Calculated properties

interstitial metal impurity, Mo, in hydrogenated amorphous Si with 10 at.% H, for q = 0, averaged over cells with only the lowest-energy site of each counted; r2SCAN+rVV10 on r2SCAN geometries (remark: not checked against measurements; a learned potential made the glass; the glass settled further in some cells); solution energy (against bulk Mo) 0.34 eV; solution energy (against a free Mo atom) -5.64 eV
dissociative electron attachment to gas-phase Ga(O)H yielding H⁻ and GaO; B2GP-PLYP-D3(BJ)//ωB97X-D3(BJ) (remark: not checked against measurements); thermochemical threshold energy at 0 K 2.66 eV
α-cristobalite SiO₂(101) with 4.9 Q³ silanols/nm², surface O atom (bonded to Si, and to Al of the adsorbate; 0.3 Å below the adsorbate-free surface's top heavy atom) beside the adsorbed product of the step O-AlMe(OiPr)* + H → O-Al(OiPr)* + CH4 (earlier: AlMe2(OiPr) monomer binds at O-H and loses Me as CH4), areal coverage of 0.61 per square nanometer; HSE06 ΔSCF on r2SCAN+rVV10 geometries (remark: its lab check passed, but had no case like this; the product may have lower forms); core-level O 1s binding energy (from the vacuum level of the adsorbate-free surface, calibrated to one measured line) 536.73 eV; core-level O 1s binding-energy shift (relative to the substrate's own line) -1.22 eV
wurtzite AlN with Mg on 16.7% of the cation sites and Ti on 16.7% of the cation sites, (0001) film at -2% biaxial strain, one quasi-random Al32Mg8Ti8N48 cell; r2SCAN+rVV10; mean Bader charge of Al 2.50 e; mean Bader charge of Mg 1.69 e; mean Bader charge of Ti 2.03 e; mean Bader charge of N -2.29 e
clean W(110) surface versus an a-HfO₂ surface with 6.7 OH groups per nm², initial uptake of tetrakis(dimethylamido)hafnium after the inhibitor trimethoxy(phenyl)silane (100 Pa; a layer with a one-molecule gap in each cell wherever it stays), 10 Pa precursor partial pressure; transition-state theory on optB88-vdW//r2SCAN+rVV10 (no better than guessing on published processes) (remark: r2SCAN+rVV10 missed its lab check on sticking probabilities; first steps on ideal surfaces, not a film's selectivity; one patch of a glass that a learned potential made; this approach missed its lab check on selectivity; uptake on HfO2 is rough; uptake on W(110) may be too high); log10 of the uptake rate on W(110) over that on HfO2 (250 °C) 6.1; log10 of the uptake rate on W(110) over that on HfO2 (350 °C) 6.6
clean (0001) facet of Ru, bis(ethylcyclopentadienyl)ruthenium adsorbed on a full inhibitor layer of trichloro(propyl)silane (bound by Si(nPr)Cl3 → SiC3H7Cl* + 2 Cl*; 1.3 per nm²), less one molecule per cell,, 1.57 nm² supercell; r2SCAN+rVV10 (remark: not checked against measurements); molecular adsorption energy (negative if bound) -2.85 eV
Hf₀.₅Zr₀.₅O₂:Te (Pca2₁, Te on 3.12% of cation sites), zero pressure, one Zr₁₆Hf₁₅TeO₆₄ SQS; PBEsol (remark: not checked against measurements); mean optical permittivity 5.43
fluorinated monoclinic HfO2(-111), with 18.3 F per nm², surface Hf atom (bonded to 4 F and 4 O; 2.3 Å below the adsorbate-free surface's top heavy atom) beside intact adsorbed iPrOH, coverage 0.76 per nm²; r2SCAN ΔSCF on r2SCAN+rVV10 geometries (remark: its lab check passed, but had no case like this; the surface is metastable, as it has a lower form; its calibration, in a metal, may not carry over; a bond of the surface opens; less sure for a transition metal in a compound); core-level Hf 4f7/2 binding energy (from the vacuum level of the adsorbate-free surface, calibrated to one measured line) 24.84 eV
2H-WSe₂, antimony incorporated on the tungsten sublattice; r2SCAN+rVV10 with HSE06 band edges (remark: this method missed its lab check on levels); zero phonon line (electron capture at charge 0) 0.95 eV; relaxation energy (electron capture at charge 0) 0.04 eV; emission width at 300 K (electron capture at charge 0) 0.11 eV
porous organosilicate glass (SiCOH) with two methyl groups to three Si (modelled as Si27C18O45H54), one Ar atom; PBE0-D3(BJ) on r2SCAN+rVV10 geometries (remark: not checked against measurements; the glass is a bond-switching model; in some cells the top is approximate, as no saddle converged); barrier to permeation (highest point of the easiest path through the glass, relative to the free gas, median over 5 cells) -0.10 eV; barrier to diffusion (highest point of the easiest path through the glass, relative to the lowest site, median over 5 cells) 0.07 eV
wurtzite GaN alloyed with Lu at 33.3% of the cation sites, (0001) film, -2% epitaxial strain, one Ga₃₂Lu₁₆N₄₈ SQS supercell; r²SCAN (remark: not checked against measurements); longitudinal sound speed along c at open circuit 5.93 km/s
ordinary In–O bond in the vicinity of the interface of amorphous HfO₂ on amorphous In₃GaZn₂O₈, 2.3 Å into the amorphous In3GaZn2O8 from interface 1, total charge 0, reaction: among the atoms of In-O + HF, a step that breaks O-H and forms O-H; HISS (remark: one path at one site in one model; a more direct path may be much lower; not checked against measurements); forward barrier 1.60 eV; reverse barrier 1.13 eV
SiFCH₃* on Si-terminated Mo₃Si(110); r2SCAN+rVV10//rev-vdW-DF2 (remark: the same calculation in rev-vdW-DF2 missed its lab check); formation energy (against CH4(g), SiH4(g), HF(g) and H2(g)) -1.71 eV
a free-standing (010) film of 3 cation layers cut from monoclinic (P21/c) ZrO2, bare; r2SCAN+rVV10 (remark: not checked against measurements; it may have no barrier to the lower form; only metastable; the k-mesh can miss a band edge); ionisation energy (mean of both faces) 7.70 eV; electron affinity (mean of both faces) 3.58 eV; calculated band gap (counting any surface states) 4.13 eV
3C-SiC, tantalum incorporated on the carbon sublattice; r2SCAN with HSE06 band edges (remark: a charge may not be stable; such peaks were too low in GaN); emission peak if radiative (electron capture at charge +2) 0.87 eV
amorphous In-Ga-Zn oxide (In:Ga:Zn = 5:1:6), O atom (neighbours Ga at 1.83 Å (which has 4 O), Zn at 1.96 Å (4 O), In at 2.04 Å (5 O)), defect-free, quenched sample 1, 1 eV broadening, energy scale calibrated to ZnO's measured peak; r2SCAN with a full core hole (remark: not checked against measurements; a learned potential made the glass); peak cross-section of the O K-edge absorption (1st of 2 peaks) 0.68 Mb; peak cross-section of the O K-edge absorption (2nd of 2 peaks) 1.33 Mb
bare Mo(110), MoO2Br2 adsorbed on a full inhibitor layer of bis(dimethylamino)dimethylsilane (bound by SiMe2(NMe2)2 → SiC6H17N2* + ½ H2; 2.0 per nm²), 1.54 nm² cell; transition-state theory on r2SCAN+rVV10 (remark: not checked against measurements; it binds more strongly between the inhibitors; the adsorbed precursor is ionized, so this holds only at about one per cell; with estimated vibrations); Arrhenius activation energy of molecular desorption (400 °C) 1.42 eV; log10 of the prefactor of molecular desorption in s⁻¹ (400 °C) 17.0; log10 of the rate constant of molecular desorption in s⁻¹ (250 °C) 3.3; log10 of the rate constant of molecular desorption in s⁻¹ (400 °C) 6.4; log10 of the rate constant of molecular desorption in s⁻¹ (550 °C) 8.3
gas-phase reaction TaCl2(NH2)3 → TaCl(NH2)3 + Cl; a collision-limit estimate on CCSD(T)//PBE0-D3(BJ) (remark: not checked against measurements); log10 of an upper bound on the high-pressure rate constant in s⁻¹ (200 °C) -27.7; log10 of an upper bound on the high-pressure rate constant in s⁻¹ (300 °C) -19.8; log10 of an upper bound on the high-pressure rate constant in s⁻¹ (400 °C) -14.2
Ga–Ge pair (neutral atoms, isolated), pair energy minus the sum of the isolated-atom energies, lowest state found; scalar-relativistic LDA (remark: not checked against measurements); interaction energy (1.2 Å apart) 37.89 eV; interaction energy (1.3 Å apart) 23.43 eV; interaction energy (1.4 Å apart) 14.18 eV; interaction energy (1.5 Å apart) 8.145 eV; interaction energy (1.6 Å apart) 4.184 eV; interaction energy (1.8 Å apart) -0.072 eV
Si, sulfur-aluminum pair (S_Si–Al_Si), charge +1, atom: S with 3 Si at 2.39 Å and 1 Al at 2.49 Å, part of the defect; r2SCAN ΔSCF (remark: such values missed their lab check, which had only other elements; one k-point can split like atoms by about 0.3 eV); initial-state part of the S 2p shift (relative to S on Si's site at charge 0) 0.75 eV
Heusler Cu₂ZrAl (Fm-3m), r2SCAN-relaxed structure; r2SCAN+SOC; product ρλ of resistivity and mean free path (constant mean free path) 12.3 ×10⁻¹⁶ Ω m²
nitrogen substituting for oxygen in amorphous InGaZnO₄ with a low density of 5.53 g/cm³, fourfold O site in the pristine host, with Ga at 1.83 Å, Zn at 1.98 and 2.49 Å, and In at 2.16 Å; HSE06 (relaxed in HSE06) (remark: a learned potential made the glass; not checked against measurements, and a related check on crystals missed; one site in one model); transition level below conduction band (+1/0) 1.50 eV; transition level below conduction band (0/-1) 0.77 eV; transition level above valence band (+1/-1) 1.51 eV; transition level above valence band (+1/0) 1.15 eV; transition level above valence band (0/-1) 1.87 eV
bare rutile TiO2(110), ordered monolayer of the thiol C12H26S (R-SH → RS* + H*, R = dodecyl, H* on a surface anion); BEEF-vdW on rev-vdW-DF2 geometries (remark: not checked against measurements; sensitive to the slab's thickness; a small difference, which magnifies errors; at one density or more, not every molecule is bonded to the surface; at one density or more, protons moved, so the layer isn't quite the equation's product); reaction energy per added molecule (on going from 3.49 to 5.23 per nm², negative if favourable) -0.8 eV
polar orthorhombic (Pca21) Hf0.5Zr0.5O2 with Y on 6.25% of the cation sites and compensating vacancies on 1.56% of the O sites, clamped to the polar phase's (001) plane at +1% biaxial strain, in its own lowest orientation, one quasi-random Hf15Zr15Y2O63 cell; r2SCAN+rVV10 (remark: not checked against measurements); calculated band gap (counting any defect levels) 3.81 eV
gas-phase negative ion formation via e⁻ + RuCl₂(CO) → RuCl(CO)⁻ + Cl; B2GP-PLYP-D3(BJ)//ωB97X-D3(BJ) (remark: not checked against measurements); thermochemical threshold energy at 0 K 0.64 eV
GaN(0001) surface with spectator H adatoms away from the reaction site, reaction NH3(g) + CH3* → NH2* + CH4(g) (exchange with a surface group; the molecule's H atom bonds to the surface group's C atom, and the rest of the molecule stays on the surface) at a surface Ga atom, three out of four top-layer atoms carry H, as does an Ga next to the site, 1.05 nm² simulation cell; rev-vdW-DF2//r2SCAN+rVV10 (remark: not checked against measurements); adsorption energy before reaction (negative if bound) -1.73 eV; reaction energy (from the separated reactants to the separated products) -0.70 eV; reaction energy (from the separated reactants to the adsorbed products, before desorption) -0.53 eV
single Ga impurity in organosilicate low-k glass (SiCOH) with one methyl group for each three Si, q = +1 e, Fermi level in mid-gap, arithmetic mean over the global-minimum sites of the cells; DD-PBE0 on r2SCAN geometries (remark: not checked against measurements; the glass is a bond-switching model); solution energy (against a free Ga atom) -1.83 eV
the reaction SiBr3N(CH3)2* → SiBr2N(CH3)2* + Br* on Si-terminated TiSi(210) (axes b < c < a); harmonic transition-state theory on RPBE//rev-vdW-DF2 (remark: the saddle is mainly another motion than the bond's breaking); log10 of the backward rate constant in s⁻¹ (300 °C, per site at unit coverages) -6.4; log10 of the reaction probability per collision from the gas (300 °C) -14.3
Ag1 P1 Pd5 (P4/mmm); RPBE (remark: not checked against measurements); squared Drude plasma energy (along a) 22.6 eV²; squared Drude plasma energy (along c) 19.1 eV²
amorphous oxide with a metal composition of In:Ga:Zn = 1:3:6, O atom (neighbours Ga at 1.92 Å (which has 4 O), Zn at 1.96 Å (4 O), In at 2.09 Å (5 O); 1.95 Å from the defect) at an O vacancy (charge +1; the missing O was bonded to 1 In, 2 Ga and 1 Zn; nearest metals Ga at 1.7 Å, Zn at 1.9 Å, In at 2.5 Å, Ga at 2.7 Å and Ga at 3.0 Å); LAK on r2SCAN geometries (remark: not checked against measurements; a learned potential made the glass; it may ionize in a larger cell; this form is never the stable one in HSE06); isotropic ¹⁷O hyperfine coupling -101 MHz; principal ¹⁷O hyperfine value (smallest in size) -94.0 MHz; principal ¹⁷O hyperfine value (middle in size) -94.0 MHz; principal ¹⁷O hyperfine value (largest in size) -115 MHz
NH₃* on Si/Ti-terminated Ti₅Si₃(0001), surface cell area 1.44 nm²; optB88-vdW//rev-vdW-DF2 (remark: not checked against measurements; its magnetic state may differ from rev-vdW-DF2's; the program warned about an electronic state); mean adsorption energy per adsorbate (negative if bound) (5.6 per nm²) -0.94 eV
electron-induced loss of a singly charged bromine cation from gas-phase SiBr₃ leaving neutral SiBr₂ and 2 free electrons; B2GP-PLYP-D3(BJ)//ωB97X-D3(BJ) (remark: not checked against measurements); thermochemical threshold energy at 0 K 13.88 eV